DFT results

HfTa2O7 (P2_1/c) / r2SCAN+rVV10 / energy of formation -3.34 eV per atom
FeVS4 (I-4) / DFT-r2SCAN / energy of formation -0.58 eV per atom
CuSc3O5 (P3m1) / DFT-r2SCAN / energy of formation -3.23 eV per atom
LiHg2GaS4 (I-4) / r2SCAN+rVV10 / energy of formation -0.69 eV per atom